r²SCAN+rVV10 gives K2WO4 in C2/m, no. 12 a calculated E_g of 5.22 eV. HSE gives TlAsO2 in Cc, no. 9 a calculated E_g of 3.17 eV.